reduced-density amorphous InGaZnO4 (ρ = 4.75 g cm⁻³), O atom (bonded to 2 Ga and 1 Zn; 2.80 Å from the defect) at an O vacancy holding two H (charge 0; as two H on metals; the missing O was bonded to 1 In and 3 Zn; nearest metals Zn at 1.8 Å, In at 1.9 Å, Zn at 2.0 Å, Zn at 3.2 Å and Zn at 3.2 Å) / LAK on r²SCAN geometries (remark: such values missed their lab check; a learned potential made the glass; includes a lasting rearrangement of the glass; the sign means little, as η is near 1) / ¹⁷O quadrupole coupling C_Q (eQV_zz/h) 4.38 MHz
diamond cubic Si [Fd-3m], interstitial Cu, neutral, 1 unpaired electron / HSE06 (partly with r²SCAN force constants) + T-matrix and Boltzmann transport (remark: the same calculation in r2SCAN missed its lab check; leaves out scattering by the defect's spin or reorientation) / κ_L at 300 K with 1 × 10¹⁷ defects/cm³ 173 W/(m K) / phononic thermal conductivity at 300 K with 1 × 10¹⁸ defects per cubic centimeter 166 W/(m K) / phonon contribution to the thermal conductivity at 300 K with 1 × 10¹⁹ defects per cm³ 143 W/(m K) / lattice thermal conductivity (LTC) with 1 × 10^20 defects/cm^3 at T = 300 K 84.3 W/(m K) / phononic thermal conductivity at 300 K with 1 × 10²¹ defects per cubic centimetre 30.8 W/(m K)